DFT results

## RuCu2Al3 in P-3m1
r2SCAN+rVV10 results
V/N: 13 Å3/atom

## orthorhombic Pt2Rh3Co3 in Pmm2
r²SCAN results
density of states within about 0.2 eV of the Fermi energy: 0.706 states/eV per atom
spin polarization near the Fermi level: -35.65 %
largest local spin magnetic moment μ_spin: 2.222 μ_B

## orthorhombic Mg3PbSeTe3 in Pmm2
PBEsol results
V/N: 35 Å3/atom

## RhIn2 in Fm-3m
AM05 results
formation enthalpy: -0.3 eV/atom